| compound | case | functional | remark | result |
|---|---|---|---|---|
| gas-phase reaction SiMe2(NMe2)2 → SiHMe2(NMe2) + MeN=CH2 | - | CCSD(T)//PBE0-D3(BJ) | not checked against measurements | heat of reaction at 298 K (ΔH, negative if exothermic) 157.6 kJ mol⁻¹ |
| gas-phase reaction Si(CH3)3(N(C(CH3)(NCH3))(CH3)) → CH3NC(CH3)NCH2 + SiH(CH3)3 | - | CCSD(T)//PBE0-D3(BJ) | not checked against measurements | ΔH_rxn at 298 K 173.0 kJ mol⁻¹ |
| the gas-phase reaction Li(OEt) → Li(OH) + C2H4 | - | r2SCAN-D4//PBE0-D3(BJ) | not checked against measurements | heat of reaction at 298 K (ΔH, negative if exothermic) 66.7 kJ mol⁻¹ |
| abstraction reaction WF5 + H → WF4 + HF in the gas phase | - | PBE0-D3(BJ)//ωB97X-D3(BJ) | the same calculation in ωB97M-V missed its lab check on transition metals' reaction enthalpies; strong spin-orbit coupling is left out | heat of reaction ΔH at 298 K -92.4 kJ mol⁻¹ |
| gas-phase reaction SnH3(NMe2) → SnH2 + HNMe2 | - | ωB97M(2)//PBE0-D3(BJ) | not checked against measurements | heat of reaction at 298 K (ΔH, negative if exothermic) 70.1 kJ mol⁻¹ |
| the gas-phase reaction TeF2 + NH3 → TeF(NH2) + HF | - | CCSD(T)//PBE0-D3(BJ) | not checked against measurements | heat of reaction at 298 K (ΔH, negative if exothermic) -17.0 kJ mol⁻¹ |
| abstraction reaction HfCl4 + H → HfCl3 + HCl in the gas phase | - | PBE0-D3(BJ)//ωB97X-D3(BJ) | the same calculation in ωB97M-V missed its lab check on transition metals' reaction enthalpies; strong spin-orbit coupling is left out | heat of reaction ΔH at 298 K 71.6 kJ mol⁻¹ |
| gas-phase ligand exchange Rh(acac)3 + BH3 → RhH(acac)2 + BH2OC(CH3)(CHC(CH3)(O)) | acac: acetylacetonate | PW6B95-D3(BJ)//ωB97X-D3(BJ) | not checked against measurements | heat of reaction ΔH at 298 K -124.2 kJ mol⁻¹ |